monoclinic C15H13NO [Cc] by r²SCAN+rVV10 => distance to the next valence band 0.00 eV
monoclinic Ga2SSeTe [Cc] by r²SCAN+rVV10 => distance to the next valence band 0.14 eV
tetragonal Cl3CuH2O2Pb2 [I41/acd] by r²SCAN+rVV10 => distance to the next valence band 0.00 eV
orthorhombic CaAl4O7 (calcium dialuminate) [Pmn21] by r2SCAN meta-GGA => distance to the next valence band 0.00 eV
monoclinic CsTeTl [C2/m] by r²SCAN+rVV10 => distance to the next valence band 0.58 eV
monoclinic Na2S4ScY [P2/m] by r2SCAN meta-GGA => distance to the next valence band 0.00 eV
monoclinic Ag2Cl6PdRb2 [C2/m] by r²SCAN+rVV10 => distance to the next valence band 0.16 eV
tetragonal AgLi3O3 [P42/mnm] by r2SCAN meta-GGA => distance to the next valence band 0.07 eV
YOF [P21/c] by r2SCAN meta-GGA => distance to the next valence band 0.00 eV
monoclinic F2In [C2/m] by r2SCAN meta-GGA => distance to the next valence band 2.69 eV
CsLiS [P4/nmm] by r²SCAN+rVV10 => distance to the next valence band 0.00 eV
trigonal AlCr2KO8 [P-3m1] by r2SCAN meta-GGA => distance to the next valence band 0.14 eV
YBiCu2O2Se2 [P4mm] by r2SCAN meta-GGA => distance to the next valence band 0.00 eV
tetragonal BiCrMoNaO8 [I-4] by r2SCAN meta-GGA => distance to the next valence band 0.33 eV
orthorhombic BH7N2 [Pbcn] by r²SCAN+rVV10 => distance to the next valence band 0.00 eV
monoclinic As2BaHfO8 [C2/m] by r2SCAN meta-GGA => distance to the next valence band 0.03 eV
orthorhombic Cl5PSr4 [Immm] by r²SCAN+rVV10 => distance to the next valence band 0.16 eV
cubic AgS8Sc5 [F-43m] by r2SCAN meta-GGA => distance to the next valence band 0.00 eV
tetragonal BiNSr4Te [I4mm] by r²SCAN+rVV10 => distance to the next valence band 0.00 eV
CsK3Mg2Sn2 [Pm] by r2SCAN meta-GGA => distance to the next valence band 0.19 eV
rhombohedral BrIN2Sr4 [R-3m] by r²SCAN+rVV10 => distance to the next valence band 0.00 eV
orthorhombic AlCa3N3 [Cmce] by r2SCAN meta-GGA => distance to the next valence band 0.15 eV
triclinic C24H30O18P6Tb2 [P-1] by r²SCAN+rVV10 => distance to the next valence band 0.18 eV
monoclinic K4O8P2Pd [C2/m] by r2SCAN meta-GGA => distance to the next valence band 0.08 eV
tetragonal FO3Ra2Sc [I4mm] by r2SCAN meta-GGA => distance to the next valence band 0.18 eV
cubic BaCs2O6Os [Fm-3m] by r2SCAN meta-GGA => distance to the next valence band 0.00 eV
monoclinic Cd2K2STe2 [C2/m] by r²SCAN+rVV10 => distance to the next valence band 0.01 eV
monoclinic Li3P2Ra [C2/m] by r2SCAN meta-GGA => distance to the next valence band 0.17 eV
LiAgSO4 [I-4] by r2SCAN meta-GGA => distance to the next valence band 0.37 eV
orthorhombic As4Cd2Si [Pnma] by r2SCAN meta-GGA => distance to the next valence band 0.35 eV
Rb4Nb2Si8O23 [P-1] by r2SCAN meta-GGA => distance to the next valence band 0.06 eV
triclinic C11H13N3O8 [P-1] by r²SCAN+rVV10 => distance to the next valence band 0.03 eV